At the r2SCAN+SOC level, the (001) orthorhombic CuSn2 surface (No. 62) (d_slab = 17.6 Å) shows a specific surface energy of 0.38 J/m².

At the r2SCAN level, the (100) surface of CdSn4Te5 (I4/m) (19.7 Å film) (remark: doubtful: it includes the strain energy of another functional's geometry) shows a specific surface energy of 0.24 J/m².

According to HISS, an As atom occupying a W lattice site (As_W) in 2H-WTe2 (No. 194) (1/8 substitution) (remark: doubtful) has a net spin magnetization integrated over the cell of 0.500 μ_B and a largest local magnetic moment (spin contribution) of 0.599 μ_B.

At the PBEsol level, the (010) monoclinic Ba6NO3F2 surface (No. 12) (d_slab = 17.6 Å) shows a specific surface energy of 0.42 J/m².